First-principles data

As7 C1 In7 S32 Si1 (space group P1, triclinic) | r2SCAN+rVV10 | formation energy per atom: -0.27 eV per atom
Hf3 N4 Na2 (space group R-3m, rhombohedral) | r²SCAN | formation energy per atom: -1.49 eV per atom
In2SeS (space group P3m1) | rev-vdW-DF2 | formation energy per atom: -0.41 eV per atom
MgZrN2 (space group Fd-3m) | r²SCAN | formation energy per atom: -1.59 eV per atom
Ba4AgMo5O20 (space group P-1) | r2SCAN+U | formation energy per atom: -2.37 eV per atom
Li2CuAl (space group Pmmm) | GGA-PBEsol | formation energy per atom: -0.12 eV per atom
La3 Pd3 Sn2 (space group Cmcm, orthorhombic) | r²SCAN | formation energy per atom: -0.85 eV per atom
Ba3 H12 Y2 (space group P4/mbm, tetragonal) | r²SCAN | formation energy per atom: -0.64 eV per atom